[r2SCAN+rVV10] Pt3PdGe2 [Pmc21]: calculated bandgap = 0.00 eV
[rSCAN] CuYSe2 [P2/m]: calculated bandgap = 1.03 eV
[GGA-PBEsol] ordered AlAs0.5Sb0.5(11-20) [P3m1], 8.3 Å thin film: calculated bandgap = 1.22 eV
[MVS] Pt2Ta(0 0 1) [Immm], 12.7 Å thin film: calculated bandgap = 0.00 eV
[HISS+SOC] LaAgO [P4/nmm], (100) surface, 6.0 Å film: calculated bandgap = 0.18 eV
[HSE] AuZr2HfN [P4/mmm]: calculated bandgap = 0.00 eV
[HISS] Zn2Ni6Pt(1 0 0) [C2/m], 7.6 Å thin film: calculated bandgap = 0.00 eV
[HSE] Bi2Ni(0 0 1) [Pa-3], 9.7 Å thin film: calculated bandgap = 0.00 eV
[GGA-PBEsol] BSi2As(1 1 0) [I-42d], 9.0 Å thin film: calculated bandgap = 0.00 eV
[HSE] Nb4WSi3 [I4/mcm]: calculated bandgap = 0.00 eV
[HISS] Al5ScN6 [P31m]: calculated bandgap = 5.95 eV
[GGA-PBEsol] AgCu2Au2Ni4 [Cm]: calculated bandgap = 0.00 eV